First-principles data

formula & space group & system & theory & remark & result \\
\hline
HgTe & P3$_{2}$21, no. 154 & sodium at the mercury position (Na$_\text{Hg}$), 1 in 12 & PET-OMat-S (machine-learned potential) & - & energy of substitution -0.83 eV \\
Li$_{4}$Y$_{3}$LuPt$_{4}$Ge$_{4}$ & P-43m, no. 215 & - & GGA-PBEsol & doubtful: two programs disagree under PBEsol & electron effective mass m* 0.51 m_e \\
HfIr$_{5}$Al$_{4}$ & P4/mmm, no. 123 & - & BEEF-vdW & - & near-Fermi-level density of states (DOS, window half-width ≈ 0.2 eV) 0.210 states/eV per atom \\
Ca$_{5}$Pd$_{4}$Ag(101) surface & P4/mmm, no. 123 & 13.7 Å film & MACE-MPA-0 (machine-learned potential) & - & surface energy σ 0.94 J/m² \\